Simulation summary

When C$_{2}$H$_{8}$N$_{8}$O$_{6}$Sr (space group C2/c, monoclinic) is calculated with r2SCAN+rVV10, the C 2p PDOS per atom integrated over occupied states is 2.1, the band center ε_2p − E$_{VBM}$ of occupied C states is -5.50 eV, the O 2p PDOS per atom integrated over occupied states is 4.9, the band center ε_2p − E$_{VBM}$ of occupied O states is -3.53 eV, the N 2p PDOS per atom integrated over occupied states is 2.9 and the band center ε_2p − E$_{VBM}$ of occupied N states is -4.49 eV.